Simulation summary

Si-Si bond breaking by HF in the presence of H3O⁺ in water for silicon modeled as a Si(SiH3)3-SiH3 cluster, 3 further explicit waters, etchant at 1 mol/L, its parts already together, an alternative to the lowest path found, dissociative path | ωB97M-V/C-PCM//B3LYP-D4 (remark: this method missed its lab check) | Gibbs energy barrier at 25 °C (largest rise from the reactants or any minimum reached first): 195.7 kJ/mol
amorphous In-Ga-Zn oxide (In:Ga:Zn = 3:1:1), O atom (bonded to 2 In and 1 Ga; 3.50 Å from the defect) at interstitial H (charge -1; as a hydroxyl; nearest metals Ga at 2.4 Å, Ga at 2.4 Å, In at 3.0 Å, In at 3.0 Å and Zn at 3.3 Å) | r2SCAN meta-GGA (remark: such values missed their lab check; a learned potential made the glass; metals trap two of the electrons, and in HSE06 such forms are almost never as stable as charge +1; includes a lasting rearrangement of the glass) | quadrupole coupling C_Q of ¹⁷O: 5.44 MHz | field-gradient asymmetry η: 0.46
Ga dangling bond with two As and one O back-bond near the Al2O3/cation-terminated In0.5Ga0.5As(001) interface, 0.5 Å into the In0.5Ga0.5As from interface 2, the lower cation-terminated (001) face of In0.5Ga0.5As against Al2O3, total charge 0, reaction: among the atoms of Ga-H + H′2, a step that breaks In-H and H-H and forms Ga-H, In-O and H-H | r2SCAN+rVV10 (remark: one path at one site in one model; the reactants have a lower arrangement; not checked against measurements) | energy of the initial state relative to the neutral passivated site alone and H2 in the gas: 0.55 eV
F-covered α-cristobalite SiO2(101) (4.9 F atoms/nm²), one impact of a neutral 25 eV Ar atom, normal incidence, impact parameter 0.67 Å to F (0.9 Å above the top) and 1.21 Å to Si (0.6 Å below the top), slab at 0 K | r2SCAN molecular dynamics (remark: not checked against measurements; one trajectory, not a mean) | number of the slab's bonds left broken (between the atoms that remain, after relaxing): 1 | number of new bonds in the slab (between the atoms that remain, after relaxing): 1
hexagonal rhenium (Re) (P63/mmc), O interstitial migration, fastest direction: [001], at 1 bar H2O and 1 bar H2, dilute limit, compound formation neglected | RPBE + harmonic transition-state theory on rescaled r2SCAN geometries and vibrations (remark: the same calculation in r2SCAN missed its lab check on diffusivities; reaching this path from the most stable site may cost more) | log10 of the permeability in atoms/(m s) (100 °C): -31.9 | log10 of the permeability in atoms/(m s) (400 °C): -8.7 | log10 of the permeability in atoms/(m s) (800 °C): 2.2
single Mg adatom on clean NiSi(010) (Pnma setting with b as the shortest axis) | r2SCAN+rVV10 (remark: this method missed its lab check on barriers; probably depends on the cell's size; the thin slab distorts; the surface is metastable, as it has a lower form) | hopping diffusion barrier in the easiest direction: 0.577 eV | hopping diffusion barrier in the second easiest direction: 1.078 eV
clean α-Al2O3(0001) slab, surface Al atom (bonded to 3 O, and to P of the adsorbate; 0.2 Å above the adsorbate-free surface's top heavy atom) beside intact adsorbed PCl3, coverage 0.73 × 10¹⁴ cm⁻² | HSE06 ΔSCF on r2SCAN+rVV10 geometries (remark: its lab check passed, but had no case like this; at best metastable, as a reacted form is lower) | core-level Al 2p3/2 binding-energy shift (relative to the substrate's own line): -0.18 eV
gaseous [ZnF2]2, name: zinc difluoride dimer | G0W0@ωB97X-D3(BJ)//ωB97X-D3(BJ) (remark: not checked against measurements) | binding energy of occupied level 8 (counted from the highest, with levels of like energy grouped): 16.0 eV | binding energy of occupied level 9 (counted from the highest, with levels of like energy grouped): 16.9 eV | binding energy of occupied level 10 (counted from the highest, with levels of like energy grouped): 19.2 eV | binding energy of occupied level 11 (counted from the highest, with levels of like energy grouped): 19.2 eV | binding energy of occupied level 12 (counted from the highest, with levels of like energy grouped): 19.5 eV | binding energy of occupied level 13 (counted from the highest, with levels of like energy grouped): 19.8 eV